Simulation summary

excess hydrogen atom in a-W64B20N16, strongest binding site in one cell, W neighbor distances 1.87/1.95/1.95 Å by r2SCAN (remark: a learned potential made the glass) → q_Bader(H) -0.45 e, approximate partial atomic volume of hydrogen 2.2 Å^3, greatest distance moved by a host atom (one of the tungsten atoms) 0.37 Å